- SnMoS4 (space group P-6m2), +1.5% biaxial strain in the (0001) plane, other dimensions held: PBE+D3(BJ) calculated electronic band gap 0.00 eV
- Nb3TiO8 (space group Immm, orthorhombic), under biaxial strain of -2% in the (001) plane: RPBE calculated electronic band gap 0.00 eV